Computed values

1. monoclinic KCeSiS4 [P21, no. 4], evaluated at temperature T = 600 K: r²SCAN+rVV10 frequency at 50% cumulative lattice thermal conductivity 32 cm-1, frequency at 90% cumulative lattice thermal conductivity 182 cm-1
2. monoclinic SrGeS2 [Pm, no. 6], evaluated at temperature T = 600 K: r2SCAN frequency at 50% cumulative lattice thermal conductivity 55 cm-1, frequency at 90% cumulative lattice thermal conductivity 145 cm-1
3. TiGeMoO6 [P-31c], at 300 K: r²SCAN+U frequency at 50% cumulative lattice thermal conductivity 90 cm-1, frequency at 90% cumulative lattice thermal conductivity 228 cm-1
4. PaOI2 [R3m], at 300 K: r²SCAN+rVV10 frequency at 50% cumulative lattice thermal conductivity 54 cm-1, frequency at 90% cumulative lattice thermal conductivity 114 cm-1
5. Sr2Cu(PO4)2 [C2/m], at 300 K: r2SCAN frequency at 50% cumulative lattice thermal conductivity 64 cm-1, frequency at 90% cumulative lattice thermal conductivity 195 cm-1
6. triclinic InPSe2S2 [P1, no. 1], evaluated at temperature T = 600 K: r²SCAN+rVV10 frequency at 50% cumulative lattice thermal conductivity 33 cm-1, frequency at 90% cumulative lattice thermal conductivity 53 cm-1
7. monoclinic Hg2WO4 [C2/c, no. 15], evaluated at temperature T = 300 K: r²SCAN+rVV10 frequency at 50% cumulative lattice thermal conductivity 33 cm-1, frequency at 90% cumulative lattice thermal conductivity 217 cm-1
8. monoclinic MgZr4O9 [C2/m, no. 12], evaluated at temperature T = 300 K: r2SCAN frequency at 50% cumulative lattice thermal conductivity 90 cm-1, frequency at 90% cumulative lattice thermal conductivity 203 cm-1